Calculations on the reaction Ir(cyclo[CH2CHCHCHCHCH])(EtCp)* → Ir(EtCp)* + cyclo[CH2CHCHCHCHCH]* on Ir(211) with RPBE//rev-vdW-DF2 (remark: this method puts whole depositions too far uphill) yield a surface reaction energy ΔE, each adsorbate in its own cell of -0.86 eV.